{"formula": "EtSH adsorbed on bare cubic TaN(100), distorted", "case": "coverage 0.65 per nm², intact", "xc": "r2SCAN+rVV10", "remark": "the thin slab distorts; the surface is metastable, as it has a lower form", "shortest bond from adsorbate S to surface Ta [Å]": 2.62, "largest change in S-H bond length on adsorption [Å]": 0.014}